When a two-dimensional crystal of In8Te4SeS3 is calculated with PBEsol (remark: doubtful: the cell and its end members may not have kept one structure), the mixing energy relative to isostructural In2TeSe and In2TeS sheets is -0.379 meV per atom. We ran PBE on a two-dimensional crystal of In6Te3SeS2 (remark: doubtful: it includes the strain energy of another functional's geometry) and found that its mixing energy relative to isostructural In2TeSe and In2TeS sheets is -0.909 meV per atom. We ran MACE-MPA-0+D3(BJ) (machine-learned potential) on a two-dimensional crystal of In6Te3Se2S and found that its mixing energy relative to isostructural In2TeSe and In2TeS sheets is -0.507 meV per atom.